{"formula": "hexagonal Rb3Nb2Br9", "sg": "P63/mmc", "case": "(10-10)-oriented surface, Br termination above half a layer of Rb and 4 Br", "xc": "r²SCAN+rVV10", "μ_loc (topmost Nb atoms) [Bohr magnetons]": 0.60}
{"formula": "rhombohedral lanthanum aluminate", "case": "vacancy-strontium pair (VAl–SrLa)", "xc": "HSE", "remark": "the host may rearrange around Sr_La–v_Al(+1); a lower state of Sr_La–v_Al(+1) may be missing; the host may rearrange around v_Al(+2); a lower state of v_Al(+2) may be missing", "binding energy for (Sr_La-V_Al)• formed from Sr_La′ + V_Al•• (positive if bound) [eV]": 1.15}
{"formula": "hexagonal ThIrAl", "sg": "P-62m", "case": "(11-20)-oriented surface, Al termination above 2 Th", "xc": "r²SCAN", "electron work function [eV]": 2.82}
{"formula": "indium phosphide", "case": "vacancy-assisted diffusion of substitutional germanium on indium sites, charge state -2", "xc": "CCSD(T) embedded in RPA+", "remark": "The region's orbitals weren't clearly set apart from the rest in both structures, so the two regions may not be alike; this method missed its lab check", "migration energy for three-dimensional diffusion [eV]": 2.63}
{"formula": "monoclinic Cu2TiSe3", "sg": "C2/m", "case": "titanium-on-copper antisite defect (TiCu), site 4i at 0.04 0 0.16", "xc": "r²SCAN with HSE06 band edges", "remark": "further charges may be stable", "zero-phonon line for electron capture in charge state +2 [eV]": 0.61, "Franck–Condon shift for electron capture at charge +2 [eV]": 0.12, "mean phonon energy Eph for capture of an electron by the +2 charge state [meV]": 21, "lower-bound estimate of the Huang–Rhys parameter S for electron trapping in charge state +2": 5.8, "classical activation energy for non-radiative electron capture by a centre of charge +2 [eV]": 0.48, "emission maximum assuming radiative electron capture by a center of charge +2 [eV]": 0.49}
{"formula": "tetragonal CeRhSi3", "sg": "I4mm", "case": "(100)-oriented surface, CeRhSi3 termination above CeRhSi3", "xc": "r²SCAN", "shift of the outer Ce atoms toward the vacuum, relative to the slab midplane [Å]": -0.13, "shift of the outer Rh atoms toward the vacuum, relative to the slab midplane [Å]": -0.09}
{"formula": "rhombohedral CaFe2O(BO3)2", "sg": "R32", "case": "(0001)-oriented surface, half a layer of Ca termination above O3B", "xc": "r²SCAN+U", "shift of the outer Ca atoms toward the vacuum, relative to the slab midplane [Å]": -0.83}
{"formula": "hexagonal Ba5Mg18Si13", "sg": "P-62m", "case": "(21-30)-oriented surface, BaSi termination above BaMg", "xc": "r²SCAN", "electron work function [eV]": 2.88}
{"formula": "tetragonal AgAl3As2Se2", "sg": "P-4m2", "case": "fluorine at the selenium position (FSe), in the growth that favours it most", "xc": "r²SCAN with HSE06 band edges", "energy of defect formation with the Fermi level at the gap centre [eV]": 1.89}
{"formula": "Ti3P-type Nb3Si", "sg": "P42/n", "case": "(100)-oriented surface, Nb termination above Si", "xc": "r²SCAN", "surface energy γ [J/m²]": 2.65}
{"formula": "rhombohedral Sr4HfO6", "sg": "R-3c", "case": "(11-20)-oriented surface, 2 Sr termination above 2 O, from the bulk band edges", "xc": "HSE", "ionisation energy [eV]": 4.80}
{"formula": "rhombohedral Li8TaNb7O24", "sg": "R3", "case": "interstitial hydrogen (H_i)", "xc": "r²SCAN with HSE06 band edges", "E_ZPL (hole capture, initial charge 0) [eV]": 4.31, "Franck-Condon shift dFC for capture of a hole by a center of charge 0 [eV]": 0.74, "mean phonon energy Eph for capture of a hole by the 0 charge state [meV]": 88, "lower-bound Huang-Rhys factor for capture of a hole by the defect with charge 0": 8.4, "classical NMP hole-capture barrier (initial charge state 0) [eV]": 4.27, "Eem (radiative h⁺ capture, initial charge 0) [eV]": 3.56}
{"formula": "ZrS1.5Se1.5", "sg": "P21/m", "case": "chemically disordered alloy", "xc": "r²SCAN+rVV10", "heat of formation [eV atom⁻¹]": -1.33}
{"formula": "AlTi2O5", "sg": "Cmcm", "xc": "r²SCAN", "saturation magnetization [T]": 0.13, "spin polarization P at the Fermi energy [%]": 100}
{"formula": "orthorhombic Au2(SeO3)2(SeO4)", "sg": "Cmc21", "case": "(010)-oriented surface, Au2Se2O4 termination above Se", "xc": "r²SCAN+rVV10", "surface energy γ [J/m²]": 0.78}
{"formula": "WC-type molybdenum mononitride", "sg": "P-6m2", "case": "dilute barium at the molybdenum position (BaMo)", "xc": "r²SCAN", "remark": "with a chemical potential of 0.0 eV for the replaced atom", "heat of solution ΔH_sol from the pure element [eV]": 4.34}
{"formula": "orthorhombic Pr2Tl", "sg": "Pmmn", "case": "(100)-oriented surface, Pr2Tl termination above Pr2Tl", "xc": "r²SCAN", "remark": "4f moments left out", "μ_loc (topmost Pr atoms) [Bohr magnetons]": 0.28}
{"formula": "trigonal Mg2ZnP2", "sg": "P3m1", "case": "zinc vacancy (VZn)", "xc": "r²SCAN with HSE06 band edges", "remark": "further charges may be stable", "transition level (+2/+4) above Ev [eV]": 0.03, "transition level (+2/+4) below Ec [eV]": 1.62, "transition level (-2/+2) above Ev [eV]": 0.07, "transition level (-2/+2) below Ec [eV]": 1.58}
{"formula": "paramontroseite vanadium dioxide", "xc": "r²SCAN", "μ_V [Bohr magnetons]": 0.85}
{"formula": "tetragonal Mg2TeSe", "sg": "I-42d", "case": "bromine at the selenium position (BrSe), in the growth that favours it most", "xc": "r²SCAN+rVV10 with HSE06 band edges", "energy of defect formation with the Fermi level at the gap centre [eV]": 0.00}
{"formula": "AgBiS2", "sg": "R-3m", "case": "Ag on Bi's site, in the growth that favours it most", "xc": "r²SCAN with HSE06 band edges", "remark": "further charges may be stable", "energy of defect formation with the Fermi level at the gap centre [eV]": 0.13}
{"formula": "Heusler Pd2ZrSn", "case": "(111)-oriented surface, half a layer of Sn termination above Pd", "xc": "r²SCAN", "shift of the outer Sn atoms toward the vacuum, relative to the slab midplane [Å]": -0.24}
{"formula": "tetragonal La2Pd4P3", "sg": "I-4m2", "case": "(101)-oriented surface, half a layer of La termination above Pd, La and P", "xc": "r²SCAN", "electron work function [eV]": 2.97}
{"formula": "triclinic Mg4TiN4", "sg": "P-1", "case": "carbon at the nitrogen position (CN), site 2i at 0.49 0.81 0.89, in the growth that favours it most", "xc": "r²SCAN with HSE06 band edges", "energy of defect formation with the Fermi level at the gap centre [eV]": 2.17}
{"formula": "Lu0.75V0.25B2", "sg": "P6/mmm", "case": "chemically disordered alloy", "xc": "r²SCAN", "V/N [A^3/atom]": 10.2}
{"formula": "tetragonal BaPdGe3", "sg": "I4mm", "case": "(001)-oriented surface, half a layer of Ba termination above Ge and, on the other side, half a layer of Ba termination above Pd", "xc": "r²SCAN", "averaged surface energy E_surf [J/m²]": 0.89, "azimuthally averaged mean surface stress (tensile > 0) [N/m]": 0.3}
{"formula": "orthorhombic BaIrIn4", "sg": "Pmma", "case": "(100)-oriented surface, half a layer of In termination above In and BaIrIn", "xc": "r²SCAN", "electron work function [eV]": 3.93}
{"formula": "tetragonal strontium hafnate", "sg": "I4/mcm", "case": "oxygen self-interstitial (O_i), in the growth that favours it most", "xc": "r²SCAN with HSE06 band edges", "remark": "further charges may be stable; The perfect crystal gains by a distortion that a defect or a carrier set off in another calculation, so it is probably unstable at 0 K, and these numbers are for the undistorted form", "energy of defect formation with the Fermi level at the gap centre [eV]": 1.32}
{"formula": "CaMn0.5V0.5O3", "sg": "Pnma", "case": "chemically disordered alloy", "xc": "r²SCAN+U", "alloy formation energy relative to the end members [meV/atom]": -11.1, "ΔH_mix/[x(1 − x)] [eV per shared site]": -0.222, "ρ [g cm⁻³]": 4.35, "departure of the cell volume from Vegard's law (positive if larger) [%]": 2.3}
{"formula": "orthorhombic CaAl4S7", "sg": "Pmn21", "case": "magnesium at the aluminum position (MgAl), site 4b at 0.25 0.84 0.73, in the growth that favours it most", "xc": "r²SCAN with HSE06 band edges", "ΔEf(q = +1) with the Fermi energy at the VBM [eV]": 1.23, "ΔEf(q = 0) with the Fermi energy at the VBM [eV]": 1.52, "ΔEf(q = -1) with the Fermi energy at the VBM [eV]": 2.81}
{"formula": "YAuSn", "sg": "P63mc", "case": "(10-10) surface, ending in AuSn over 2 Y", "xc": "r²SCAN", "electron work function [eV]": 4.56}
{"formula": "diamond cubic Si", "sg": "Fd-3m", "case": "Se on Si's site next to Zn on Si's site", "xc": "r²SCAN", "donor level (0/+1) above Ev [eV]": -0.07}